Calculated properties

GaInS2 [#186], sheet, 2 layers by r2SCAN+D4 (remark: doubtful) → IP 6.6 eV
Si3H, sheet by DFT-HSE06 → IP 5.2 eV
Se4TiZr, sheet by DFT-r2SCAN → IP 5.5 eV
gallium(II) telluride (GaTe) [#160], sheet, 2 layers by HSE06@PBE → IP 5.2 eV [experimental value: GaTe (C2/m): ionisation energy = 4.95 eV]